Simulation summary

PBEsol on HSE06 geometries predicts that an O vacancy with added 2 H (charge +4; 0.5 Å into the amorphous SiO2 from the interface; nearest its centre are H at 0.9 Å, O at 1.5 Å and O at 2.1 Å) in a stack of HfO2 (monoclinic, (001) orientation) on SiO2 (amorphous) (remark: atoms' shifts narrowly missed their lab check; one small model of the interface; atoms move off their sites; the passivant doesn't stay bonded at the defect) has an O 1s ΔBE due to the defect (initial state, single atom, r = 6.2 Å from the defect centre) of 1.08 eV and an O 1s ΔBE due to the defect (initial state, single atom, r = 6.8 Å from the defect centre) of 0.83 eV.